First-principles data

Compound & Symmetry & System & Theory & Result \\
\hline
LaBiAl$_{2}$O$_{6}$ & #121 & biaxial ε$_{∥}$ = +3.6%, (001) plane & DFT-PBE & energy difference ΔE with respect to the unstrained lattice 23.18 meV/atom; average in-plane stress (tensile positive) 8.829 GPa \\
Sr2HfSnO6 & I4/m & +2% uniaxial strain along [110], other dimensions held & SevenNet-0+D3(BJ) (machine-learned potential) & energy difference ΔE with respect to the unstrained lattice 4.157 meV/atom; uniaxial stress (+ tensile, − compressive) 4.796 GPa \\
WMo$_{3}$SeTe$_{7}$ & #156 & +3% [11$\bar{2}$0] uniaxial strain & rev-vdW-DF2 & energy difference ΔE with respect to the unstrained lattice 7.665 meV/atom; uniaxial stress (+ tensile, − compressive) 3.236 GPa \\
SiGe3O8 & Immm & +3% biaxial strain in the (001) plane & PBE+D3(BJ) & energy difference ΔE with respect to the unstrained lattice 30.95 meV/atom; average in-plane stress (tensile positive) 16.66 GPa \\
MnFe$_{2}$Co & #47 & [100] axis strained by -2.25%, remaining dimensions unchanged & MACE-MPA-0 (machine-learned potential) & energy difference ΔE with respect to the unstrained lattice 4.191 meV/atom; uniaxial stress (+ tensile, − compressive) -5.193 GPa \\
Zn5S3Te2 & R3m & -2% uniaxial strain along [11-20] & DFT-PBEsol & energy difference ΔE with respect to the unstrained lattice 2.716 meV/atom; uniaxial stress (+ tensile, − compressive) -1.649 GPa \\
high tridymite (silica) & - & +2.4% biaxial strain in (0001), no Poisson relaxation & DFT-PBEsol & energy difference ΔE with respect to the unstrained lattice 20.04 meV/atom; average in-plane stress (tensile positive) 7.766 GPa \\
In$_{3}$GaSbAs$_{3}$ & #6 & biaxial ε$_{∥}$ = -0.75%, (001) plane & PET-OMat-S (machine-learned potential) & energy difference ΔE with respect to the unstrained lattice 0.971 meV/atom; average in-plane stress (tensile positive) -0.699 GPa \\
Sr₂RuSnO₆ & I4/m, No. 87 & under uniaxial strain of +0.8% in the [001] direction & SevenNet-0 (machine-learned potential) & energy difference ΔE with respect to the unstrained lattice 0.444 meV/atom; uniaxial stress (+ tensile, − compressive) 1.317 GPa \\
4H-germanium & - & biaxial ε$_{∥}$ = -3%, (0001) plane & GFN1-xTB (tight binding) & energy difference ΔE with respect to the unstrained lattice 20.64 meV/atom; average in-plane stress (tensile positive) -4.671 GPa \\
SrCd$_{2}$As$_{2}$ & #164 & +3% [1$\bar{1}$00] uniaxial strain & optB88-vdW & energy difference ΔE with respect to the unstrained lattice 5.582 meV/atom; uniaxial stress (+ tensile, − compressive) 2.232 GPa \\
cubic perovskite cesium calcium fluoride & #221 & biaxial ε$_{∥}$ = +1%, (001) plane & DFT (LDA) & energy difference ΔE with respect to the unstrained lattice 1.550 meV/atom; average in-plane stress (tensile positive) 1.394 GPa \\
PbTe (lead telluride) & #194 & biaxial ε$_{∥}$ = -3%, (0001) plane & GFN1-xTB (tight binding) & energy difference ΔE with respect to the unstrained lattice 13.08 meV/atom; average in-plane stress (tensile positive) -2.348 GPa \\
MgZnO$_{2}$ & #156 & biaxial ε$_{∥}$ = +2.4%, (0001) plane & MACE-MPA-0+D3(BJ) (machine-learned potential) & energy difference ΔE with respect to the unstrained lattice 8.085 meV/atom; average in-plane stress (tensile positive) 4.312 GPa \\
Ti$_{2}$WNiSi$_{4}$ & #6 & biaxial ε$_{∥}$ = -1%, (100) plane & MACE-MPA-0 (machine-learned potential) & energy difference ΔE with respect to the unstrained lattice 1.875 meV/atom; average in-plane stress (tensile positive) -2.171 GPa \\
NbRu$_{2}$Al & #123 & -1.2% [100] uniaxial strain & MACE-MPA-0 (machine-learned potential) & energy difference ΔE with respect to the unstrained lattice 2.287 meV/atom; uniaxial stress (+ tensile, − compressive) -4.149 GPa \\